Compound	Space group	System	Theory	Remark	Result
4H-carborundum	P6₃mc, #186	carbon self-interstitial next to substitutional boron on the silicon site, 4H polytype, charge -1, Cs symmetry, local vibrational mode: the highest of 3, shared by the defect's B and C	PBEsol at r2SCAN's lattice	-	ν_harm 1277 cm-1
SiO₂(101) (α-cristobalite, 4.9 single silanols/nm²)	-	band of the bend of OH bonded to Si (3 modes per cell) at the reacting site before the step O-HfCl3* + N2H4 → O-HfCl2(NHNH2)* + HCl (earlier: HfCl4 binds at O-H and loses Cl as HCl), cell area 1.6 nm²	GGA-PBEsol	such values missed their lab check in r2SCAN+rVV10	mean harmonic wavenumber weighted by IR intensity 875 cm-1
hydroxylated monoclinic HfO2(-111), with 2.3 terminal OH and 2.3 bridging OH per nm²	-	band of the symmetric C-H stretch of CH3 bonded to O (3 modes per cell) at the reacting site after the step O-H* + Hf(OMe)4 → O-Hf(OMe)3* + MeOH, 1.3 nm² cell	r2SCAN+rVV10	such values missed their lab check in r2SCAN+rVV10; the product may have lower forms	mean harmonic wavenumber weighted by IR intensity 2983 cm-1; 0→1 transition wavenumber (Morse oscillator estimate) 2850 cm-1; ω_harm (D in place of H) 2135 cm-1
bare Si(100), with buckled dimers (p(2×2))	-	band of the symmetric C-H stretch of CH3 bonded to C (4 modes per cell) at the reacting site after the step Hf(NEtMe)4 → Hf(NEtMe)3* + NEtMe*, 1.2 nm² cell	r2SCAN+rVV10	the product may have lower forms	mean harmonic wavenumber weighted by IR intensity 3006 cm-1; 0→1 transition wavenumber (Morse oscillator estimate) 2876 cm-1; ω_harm (D in place of H) 2161 cm-1
alpha-aluminum(III) oxide	R3̄c, #167	hydrogen interstitial defect, charge +1, C1 symmetry, local vibrational mode: the highest of 3, mainly a stretch of O-H	r²SCAN	rough, as the stretch pulls hard on its neighbours	ν_harm 3131 cm-1; harmonic vibrational frequency of the deuterated defect (H → D) 2280 cm-1; harmonic vibrational frequency with ¹⁸O substituted for ¹⁶O at an O site 1.00 Å from the defect H atom 3121 cm-1
wurtzite GaN	P63mc	Sn on Ga's site next to interstitial H, charge 0, Cs symmetry, local vibrational mode: the highest of 3, mainly a stretch of Sn-H	RPBE at r2SCAN's lattice	-	harmonic frequency calculated in the 72-atom host supercell with one k-point 1660 cm-1
β-Si₃N₄(0001) covered with NH₂ (6.0 nm⁻²) and NH (6.0 nm⁻²)	-	band of the bend of NH bonded to Hf and Si (one mode per cell) at the reacting site after the step N-H* + HfCp(NMe2)3 → N-Hf(C5H5)(NMe2)2* + HNMe2, cell area 1.5 nm²	rev-vdW-DF2	such values missed their lab check in r2SCAN+rVV10; the product may have lower forms	ν̃_harm 1097 cm-1
hydroxylated bixbyite In₂O₃(111) slab carrying 3.4 bridge-bonded OH per nm²	-	band of the bend of OH bonded to three In (the lower in wavenumber of 2 such; one mode per cell) at the reacting site after the step O-H* + MoO2Cl2 → O-MoO2Cl* + HCl, cell area 1.8 nm²	GGA-PBEsol	such values missed their lab check in r2SCAN+rVV10; noisy force constants; the product may have lower forms	ν̃_harm 545 cm-1